Simulation summary

1. TaPt8 (space group I4/mmm): HISS volume 15 Å^3/atom
2. GeSSe (space group Cc): PBE0 volume 27 Å^3/atom
3. Ra$_{2}$SrSe$_{3}$ (space group Immm): DFT (r2SCAN) volume 37 Å^3/atom
4. open-framework Si (Si24) (space group Cmcm): sX-LDA calculated band gap 0.7 eV [lab value: band gap = 1.35 eV (Si24, quasi-direct)]
5. Ca$_{2}$LaTaO$_{6}$ (space group R-3): r2SCAN-L conduction-band effective mass 0.83 m0
6. Ta$_{2}$NbN$_{3}$ (space group P-62c): DFT (r2SCAN) frequency of the lowest Γ-point optical mode (negative values denote imaginary frequencies) 152.6 1/cm
7. Ag$_{3}$TaSe$_{2}$Te$_{2}$ (space group Cmm2): DFT-PBEsol S-wave velocity of the polycrystalline material 1.370 km/s, Debye characteristic temperature from elastic data 146.7 K
8. Lu$_{2}$Zn$_{2}$AsSbO$_{2}$ (space group P4mm): hybrid DFT (HSE06) calculated E$_{g}$^dir 1.147 eV